Calculated properties

compound & system & functional & remark & net Ir GPC at 400 °C [atoms/nm²] \\
\hline
Ir(111) surface under thermal ALD of Ir with IrH(PF3)4, HI and H2 supplied in turn & doses: 10 Pa for 2 s then 100 Pa for 10 s then 100 Pa for 10 s, with 5 s purges & a mean-field microkinetic model on r²SCAN+rVV10//rev-vdW-DF2 (worse than guessing on published processes) & this model missed its lab check; self-limited growth; the precursor alone deposits more if its residues can form a compound; growth that counts as self-limited may still rise with the dose & 0.48 \\